compound  space group  case  theory  EA [eV]  experiment
CdHg₄Te₅  R3m  (112̄0) surface plane, 6.9-Å-thick slab  DFT (LDA)  4.1  -
Ga₃Al₂As₄Sb  Imm2  (010) surface plane, 4.1-Å-thick slab  DFT-r2SCAN  3.8  -
HfZrO₄  Pmmn  (010) surface plane, 7.1-Å-thick slab  PBE0@PBE  1.2  -
monoclinic ZrO₂  P2₁/c  (001) surface plane, 5.2-Å-thick slab  DFT-PBEsol  3.2  ZrO2 (phase not stated): electron affinity = 2.07 eV